1. Ca2SbAt (space group R-3m, #166), neutral He_i, 28-atom cell, from the pure elements: mBEEF (remark: doubtful: it includes the strain energy of another functional's geometry) formation energy 0.55 eV
2. MoSi2-type PdTi2, Hf_Ti, 1 in 18: PET-MAD-S 1.6 (machine-learned potential) ΔE_sub 0.08 eV
3. Hg6Mg4Te5S3Se2 (space group C2, #5): DFT (r2SCAN) mean atomic volume 30.1 Å3/atom
4. ordered Mg0.5Cd0.5S (space group Cm, #8): DFT-PBEsol ΔHf -1.02 eV/atom
5. Pd2Cr3 (space group I4/mmm, #139): DFT (LDA) calculated E_gap 0.00 eV
6. ordered SrMg0.5Zn0.5(110) surface (space group Fm-3m, #225), 5.6 Å film: hybrid DFT (HSE06) work function φ 2.77 eV
7. Ni3Cu (space group P4/mmm), (110) surface, 7.0 Å film: hybrid DFT (HSE06) (remark: doubtful: the run may have ended in a false, metastable or unconverged electronic or spin state) DOS within ~0.2 eV of EF 0.158 states/eV per atom, spin polarization near EF 26.04 %, maximum local spin moment 0.997 μ_B
8. Ta7Mo, (100) film, about 9 Å thick ({110} on the underlying cubic axes), with Mn for the outermost Mo: DFT-PBEsol work function φ 4.71 eV
9. Al9CuAgPt (space group P4mm, #99), neutral C_i, 48-atom cell: N12 DOS within ~0.4 eV of EF 0.313 states/eV per atom
10. VOF3 (space group P21/c), sheet, 1 layer: HISS calculated E_gap 6.44 eV
11. Sc6GeAs2Te3 (space group P-1, #2), neutral Te_Sc (next to 1 As, 2 Ge and 3 Te), 36-atom cell: hybrid DFT (HSE06) DOS within ~0.4 eV of EF 0.296 states/eV per atom
12. InSr2Ba (space group P4mm, #99): HISS+SOC DOS within ~0.4 eV of EF 0.733 states/eV per atom
13. BaCu2O2 (space group I41/amd), Y substituting for Ba, 1 in 6: DFT-PBEsol (remark: doubtful: it includes the strain energy of another functional's geometry) ΔE_sub -0.24 eV
14. La3Co2Ni4 (space group C2/m): DFT-PBEsol lowest Γ-point phonon frequency excluding acoustic modes (imaginary reported as negative) 72.31 cm^-1
15. Pd5PtAl2 (space group I4/mmm): r²SCAN+rVV10 calculated E_gap 0.00 eV
16. PbNiTh(110) surface (space group F-43m, #216), 11.6 Å film: TM (remark: doubtful: it includes the strain energy of another functional's geometry) E_surf 1.56 J m⁻²